Simulation summary

Formula; Space group; System; Functional; Substitution energy [eV]
CaBiS2Cl; C2/m, monoclinic; Sb_{Bi}, 1 in 6; MACE-MPA-0 (machine-learned potential); 0.24
MgCdZn2O4; Cmmm, orthorhombic; N_{O} (next to 2 Cd, 2 Mg and 2 Zn), 1 in 16; SevenNet-l3i5 (machine-learned potential); 4.35
cooperite (PtS); -; Sc_{Pt}, 1 in 16; PBEsol; -2.29
AgAlS2; P3m1, trigonal; Sn_{Al}, 1 in 9; MACE-MPA-0+D3(BJ) (machine-learned potential); 1.86